First-principles data

Calculations on Ti4Ir5In [P4/mmm] with DFT-r2SCAN yield a 3d orbital population per Ti atom (occupied states) of 2.8, an occupied Ti 3d band center relative to the Fermi level of -3.23 eV, a 5d orbital population per Ir atom (occupied states) of 8.0, an occupied Ir 5d band center relative to the Fermi level of -3.68 eV, a 5s orbital population per In atom (occupied states) of 1.1 and an occupied In 5s band center relative to the Fermi level of -7.51 eV.
With DFT-r2SCAN, we obtain for Ga4Pd7Ca3 [C2/m] a 4d orbital population per Pd atom (occupied states) of 9.4, an occupied Pd 4d band center relative to the Fermi level of -3.19 eV, a 4s orbital population per Ga atom (occupied states) of 1.4, an occupied Ga 4s band center relative to the Fermi level of -6.62 eV, a 4p orbital population per Ga atom (occupied states) of 2.3 and an occupied Ga 4p band center relative to the Fermi level of -2.94 eV.
Calculations on C14H8MnN8 [C2/c] with r²SCAN+rVV10 yield a 1s orbital population per H atom (occupied states) of 0.7 and a centre of gravity of the occupied H 1s states with respect to the top of the valence band of -6.98 eV.
With r²SCAN+rVV10, we obtain for HfFrCl14 [P1] a 5d orbital population per Hf atom (occupied states) of 2.4, a 3p orbital population per Cl atom (occupied states) of 5.1 and an occupied Cl 3p band center relative to the Fermi level of -1.96 eV.